YScNb2Se12, sheet; DFT-PBE; density of electronic states g(E) within roughly 0.4 eV on either side of the Fermi level: 0.317 states/eV per atom; enthalpy of mixing from the two-dimensional end members YNbSe6 and ScNbSe6 of the same structure type: 1.409 meV per atom
Fe3CoNi8 [Pmmm]; vdW-DF-cx; density of electronic states g(E) within roughly 0.4 eV on either side of the Fermi level: 0.825 states/eV per atom; spin polarisation of the electronic states near the Fermi level: -52.10 %; maximum local spin moment: 2.836 μ_B
Ga4NAs3 [Cm], germanium on the arsenic site (site 2 of 3), Ge doping level: 8.33%; PBEsol+D3; density of electronic states g(E) within roughly 0.4 eV on either side of the Fermi level: 0.132 states/eV per atom
TiNbSi4 [Amm2]; AM05; density of electronic states g(E) within roughly 0.4 eV on either side of the Fermi level: 0.409 states/eV per atom
Ti8Mn4Be3Os [Pm-3m], neutral antisite titanium on the manganese sublattice (site 2 of 2), cell size N_atoms = 32; DFT-r2SCAN; density of electronic states g(E) within roughly 0.4 eV on either side of the Fermi level: 0.616 states/eV per atom; spin polarisation of the electronic states near the Fermi level: -2.10 %; total magnetization of the cell: 5.518 μ_B; maximum local spin moment: 1.371 μ_B
Y5Ir3 [P4/ncc]; DFT-PBE; density of electronic states g(E) within roughly 0.4 eV on either side of the Fermi level: 0.678 states/eV per atom
NbMoC2 [P-3m1], Ta substituting for Nb, 25% Ta; DFT (LDA); density of electronic states g(E) within roughly 0.4 eV on either side of the Fermi level: 0.625 states/eV per atom
MoGe2 [Pnma], neutral Mo vacancy, 24-atom cell; DFT-r2SCAN; density of electronic states g(E) within roughly 0.4 eV on either side of the Fermi level: 0.224 states/eV per atom
C54 titanium digermanide [Fddd], hafnium on the titanium site, Hf doping level: 25%; DFT-r2SCAN; density of electronic states g(E) within roughly 0.4 eV on either side of the Fermi level: 0.342 states/eV per atom
IrPtGeSi [Pmc21], neutral N interstitial, 32-atom cell; DFT-PBEsol; density of electronic states g(E) within roughly 0.4 eV on either side of the Fermi level: 0.204 states/eV per atom
SnSiGe2 [R3m]; DFT-PBE; density of electronic states g(E) within roughly 0.4 eV on either side of the Fermi level: 0.090 states/eV per atom
Ni3Zn2Pt [C2/m]; DFT-PBE; density of electronic states g(E) within roughly 0.4 eV on either side of the Fermi level: 0.831 states/eV per atom; unscreened plasma energy averaged over polarisation directions: 3.258 eV; ρ_0λ averaged over transport directions: 12.18 10⁻¹⁶ Ω m²; E_mix (ref. NiZn and NiPt, both P4/mmm): -27.00 meV per atom
Y2BiO2 [I4/mmm]; r²SCAN+D3(BJ)-ATM; density of electronic states g(E) within roughly 0.4 eV on either side of the Fermi level: 0.119 states/eV per atom
PtSeTe [P3m1]; rev-vdW-DF2; density of electronic states g(E) within roughly 0.4 eV on either side of the Fermi level: 0.321 states/eV per atom
Ti3Rh5 [Pbam]; DFT-r2SCAN (remark: doubtful: the average over energy may be far from the value at the Fermi level itself, and can even change the other way); density of electronic states g(E) within roughly 0.4 eV on either side of the Fermi level: 0.500 states/eV per atom
SrPdZnSi2 [I-4m2]; DFT-PBE; density of electronic states g(E) within roughly 0.4 eV on either side of the Fermi level: 0.329 states/eV per atom
Ti3Zn3N [Fd-3m], carbon on the nitrogen site, 1/4 substitution; DFT-PBEsol; density of electronic states g(E) within roughly 0.4 eV on either side of the Fermi level: 0.717 states/eV per atom
SnGe2 [P3m1], aluminum on the germanium site (next to 4 Sn), 1/16 substitution; DFT-r2SCAN; density of electronic states g(E) within roughly 0.4 eV on either side of the Fermi level: 0.126 states/eV per atom
Pt3Ni5Si4 [P3m1], bismuth on the silicon site (next to 8 Ni and 3 Pt), Bi doping level: 25%; DFT-PBE; density of electronic states g(E) within roughly 0.4 eV on either side of the Fermi level: 0.490 states/eV per atom
fluorite-type LuH2 [Fm-3m], Ti substituting for Lu, 1 in 8; DFT-r2SCAN; density of electronic states g(E) within roughly 0.4 eV on either side of the Fermi level: 0.199 states/eV per atom
GeSSe [P3m1], neutral Se vacancy (site 1 of 2), 24-atom cell; PBE+D3(BJ); density of electronic states g(E) within roughly 0.4 eV on either side of the Fermi level: 0.240 states/eV per atom
titanium monohydride (TiH) [Fm-3m]; rSCAN; density of electronic states g(E) within roughly 0.4 eV on either side of the Fermi level: 0.762 states/eV per atom
Sr2ZrRuO6 [I4/m], nitrogen on the oxygen site (6-fold site), N doping level: 16.7%; BLYP; density of electronic states g(E) within roughly 0.4 eV on either side of the Fermi level: 0.380 states/eV per atom; spin polarisation of the electronic states near the Fermi level: 18.80 %; total magnetization of the cell: 1.898 μ_B; maximum local spin moment: 1.019 μ_B
HfZr [P-6m2], niobium on the zirconium site, (0001)-oriented, in-plane biaxial strain of +2%, 1 of 18 sites doped; DFT-PBEsol; density of electronic states g(E) within roughly 0.4 eV on either side of the Fermi level: 1.003 states/eV per atom
SnSi5C3Ge3 [P3m1], arsenic on the germanium site (site 3 of 3), 1/9 substitution; DFT-PBE; density of electronic states g(E) within roughly 0.4 eV on either side of the Fermi level: 0.156 states/eV per atom
zirconium trialuminide (ZrAl3) [C2/m], neutral vacancy on the aluminum sublattice (site 2 of 3), cell size N_atoms = 32; DFT (LDA); density of electronic states g(E) within roughly 0.4 eV on either side of the Fermi level: 0.319 states/eV per atom
In2GaSb3 [P3m1], neutral antisite indium on the antimony sublattice (next to 4 In), cell size N_atoms = 24; DFT-PBEsol; density of electronic states g(E) within roughly 0.4 eV on either side of the Fermi level: 0.201 states/eV per atom
SnGeSi [P3m1], boron on the silicon site (next to 1 Ge and 3 Si), B doping level: 12.5%; DFT-PBEsol; density of electronic states g(E) within roughly 0.4 eV on either side of the Fermi level: 0.142 states/eV per atom
Li2InGa2As [P3m1], Si substituting for Ga (next to 1 As, 3 In and 3 Li), 1 in 12; DFT-PBEsol; density of electronic states g(E) within roughly 0.4 eV on either side of the Fermi level: 0.272 states/eV per atom
GeFe2O4 [I41/amd], Bi substituting for Ge, 1 in 4; DFT-PBEsol; density of electronic states g(E) within roughly 0.4 eV on either side of the Fermi level: 0.432 states/eV per atom; spin polarisation of the electronic states near the Fermi level: -85.91 %; total magnetization of the cell: 33 μ_B; maximum local spin moment: 3.632 μ_B
post-perovskite calcium iridate, tantalum on the iridium site, 1/6 substitution; DFT-r2SCAN; density of electronic states g(E) within roughly 0.4 eV on either side of the Fermi level: 0.259 states/eV per atom; spin polarisation of the electronic states near the Fermi level: -46.16 %; maximum local spin moment: 0.401 μ_B
MnCoPt3Ni3 [P4mm]; AM05; density of electronic states g(E) within roughly 0.4 eV on either side of the Fermi level: 1.228 states/eV per atom; spin polarisation of the electronic states near the Fermi level: -36.23 %; maximum local spin moment: 3.255 μ_B